{"formula": "α-cristobalite SiO2(101) with 4.9 single Si-OH groups per nm²", "case": "etch step (*CH2)(*O)2SiF + H2O(g) → (*O)2SiF(OH) + *CH3 (H2O breaking the Si-C back bond; CH2 in place of one of the site's O neighbours), 1.63 nm² slab cell", "xc": "r2SCAN+rVV10", "transition-state Bader charge of the reacting Si atom [e]": 3.29, "transition-state Bader charge of the reacting C atom [e]": -1.40, "transition-state Bader charge of the reacting O atom [e]": -1.35, "transition-state Bader charge of the reacting H atom [e]": 0.49}
{"formula": "β-Si3N4(0001) surface with 6.0 NH2 groups and 6.0 NH groups per nm²", "case": "etch step (*N)2(*NH)SiH + HF(g) + H2O(g) → (*N)2SiHF···*NH2 + H2O(g) (HF adding across the Si-N back bond (to *NH), with H2O as the proton's relay), A_cell = 1.50 nm²", "xc": "r2SCAN+rVV10", "remark": "charges from the smooth valence density", "transition-state Bader charge q of the reacting silicon atom [e]": 2.98, "transition-state Bader charge q of the reacting nitrogen atom [e]": -1.90, "transition-state Bader charge q of the reacting fluorine atom [e]": -0.82, "transition-state Bader charge q of the reacting oxygen atom [e]": -1.30}